First-principles data

Within HSE06, Cs₆H₂ClF₃ (space group Cm) is found to have an average distance from the Cs site to its 6 nearest neighbors of 3.177 Å.

Within r2SCAN, CsAgCdS₂ (space group P2/c) is found to have an average distance from the Cs site to its 6 nearest neighbors of 3.745 Å.

CsTlIn2Cl4 (space group P2/m) was studied in PBEsol, where its average distance from the Cs site to its 6 nearest neighbors equals 3.324 Å.